DFT results

Tl2PbHfS4 (space group C2/c), neutral S interstitial, 32-atom cell, from the pure elements by r2SCAN+rVV10 -> formation enthalpy 1.11 eV
Cs2HfCl4Br2 (space group No. 12) by revTPSS (remark: doubtful) -> electron effective mass m* 2.23 m0
MgMnBi2S4Br2 (space group C2/m), (110) surface, 11.1 Å film by DFT-HSE06 (remark: not the ground state) -> calculated VBM–CBM gap 2.36 eV
BaRu2O6 (100) (space group No. 55), 12.0 Å film by optB86b-vdW -> average DOS within approximately ±0.2 eV of the Fermi level 0.599 states/eV per atom
La3Rh2In3 (space group No. 2), neutral La vacancy (14-fold site), 32-atom cell, from the pure elements by PET-OMat-S (machine-learned potential) -> formation enthalpy 2.29 eV
Tl4InI5 (010) (space group No. 71), 3.4 Å film by DFT-HSE06 -> ionization potential (IP) 5.58 eV
FrLuS2 (11-20) (space group No. 166), 4.0 Å film by DFT-HSE06 -> calculated VBM–CBM gap 3.71 eV
CsH6AsC2Se2 (space group C2/c), Ge substituting for As, 1 in 4 by GW (G0W0 from r2SCAN) -> calculated occupied-unoccupied gap 2.825 eV
Pt3Pd2Zn4 (10-11) (space group No. 164), 10.1 Å film by DFT-HSE06 -> calculated VBM–CBM gap 0.00 eV
Ca6AuSb2, thin (10-10)-oriented layer, about 14 Å thick (on the ordered crystal's own axes) by v2-sregTM -> workfunction 2.81 eV
Zn3Sn5O8 (space group No. 99) by GW (G0W0 from r2SCAN) -> calculated VBM–CBM gap 1.94 eV
Rb2PuO2Cl4 (space group No. 12) by DFT-r2SCAN -> largest on-site spin moment 1.622 Bohr magnetons